First-principles data

## Sr2Mg (space group I4/mmm)
r2SCAN results
reflectivity at 450 nm: 49 %
reflectivity at 550 nm: 61 %
reflectivity at 633 nm: 65 %
reflectivity at 650 nm: 67 %

## Rh2CuBi (space group Fm-3m)
r2SCAN results
Rh 4d PDOS at EF (states/eV/Rh atom): 1.02
Cu 3d PDOS at EF (states/eV/Cu atom): 0.12
Bi 6s PDOS at EF (states/eV/Bi atom): 0.14
Bi 6p PDOS at EF (states/eV/Bi atom): 0.43

## CuFeAlS4 (space group P4122)
r2SCAN results
formation energy per atom: -0.72 eV atom⁻¹

## bismuth nickel manganese oxide (space group C2/c)
r²SCAN+U results
electron mass 9° off the c-axis: 0.63 m0
electron effective mass at 9° from the normal to the bc plane: 0.64 m0
me*[010]: 0.68 m0

## PdGaAl4 (space group I41/amd)
r2SCAN results
ρλ figure of merit along the worst transport axis: 18.2 ×10⁻¹⁶ Ω m²

## molybdenum tribromide (space group P63/mcm)
r²SCAN+U+rVV10 shifted to the HSE06 gap results
static refractive index n(0): 2.18
ε∞: 4.73
589 nm refractive index: 2.30
Δn (long-wavelength limit): 0.174
589 nm birefringence: 0.221
constringence: 11

## Zr2P (space group Pnma)
r2SCAN results
plasma frequency ωp: 2.63 eV
vF,rms: 2.50 ×10⁵ m/s
ρλ: 19.5 ×10⁻¹⁶ Ω m²
ωp,min: 2.32 eV
largest intraband plasma frequency: 3.06 eV
resistivity scaling figure of merit ρλ for the best axis: 14.8 ×10⁻¹⁶ Ω m²

## Li2TlI2Br (space group P-4m2)
r²SCAN+rVV10 results
minimum Li–Br interatomic distance: 2.53 Å
minimum Li–I interatomic distance: 2.75 Å
minimum Tl–I interatomic distance: 3.63 Å

## Zr11VO24 (space group Pmm2)
r²SCAN+U results
shear modulus μ: 56.5 GPa
Young's modulus E: 154 GPa
Poisson ratio (ν): 0.37
density ρ: 5.92 g/cc
B: 185 GPa
universal anisotropy index A^U: 6.0

## C4O4N4Cl2 (space group P21/c)
r²SCAN+rVV10 results
average Bader charge of C: 0.69 e
average Bader charge of O: -0.42 e
average Bader charge of N: -0.24 e
average Bader charge of Cl: -0.08 e

## RbCuFeBr5 (space group P1)
r²SCAN+U+rVV10 results
mean atomic volume: 29.9 Å³/atom

## CaPd2Zn3 (space group P6/mmm)
r2SCAN results
lightness in the CIE L*a*b* color space: 87
redness (a*): -2
colour coordinate b*: 19
CIELAB chroma C*: 19